{"formula": "amorphous InGaZnO4", "case": "O atom (bonded to 2 Ga and 1 Zn; 3.97 Å from the defect) at an O vacancy holding one H (charge -1; as H on metal; the missing O was bonded to 1 In and 3 Ga; nearest metals Ga at 2.0 Å, Ga at 2.2 Å, Ga at 2.5 Å, In at 2.5 Å and In at 2.9 Å)", "xc": "r2SCAN", "remark": "not checked against measurements; a learned potential made the glass; metals trap two of the electrons, and in HSE06 such forms are almost never as stable as charge +1; without the cell's charged background, about 0.2 eV higher per unit of positive charge; with the core hole its sign may differ", "initial-state O 1s binding energy relative to the average for oxygen in the defect-free film [eV]": -0.11, "initial-state ΔBE(O 1s) vs. the same atom without the defect [eV]": -0.13}